Simulation summary

Calculations on W at the Ru/Ti coincidence interface (Ru(0001) ∥ Ti(0001)) (one solute atom per 1.01 nm², matched at 16:13 surface cells, rotated by 13.9°, Ti strained by 2.2% and 2.2%) with DFT (PBEsol) (remark: not checked against measurements; an idealized interface, with no sites tried inside the Ti) yield a solute binding energy at the most stable site relative to a substitutional site in bulk Ru, negative if bound of -0.14 eV. With DFT (r2SCAN), we obtain for cobalt at the Σ7 (0001) twist grain boundary in hexagonal close-packed ruthenium (substituting on the most open Ru site, one solute atom per 1.33 nm²) (remark: this method missed its lab check) a solute segregation energy, referenced to a substitutional site in bulk Ru (negative values favour segregation) of -0.33 eV.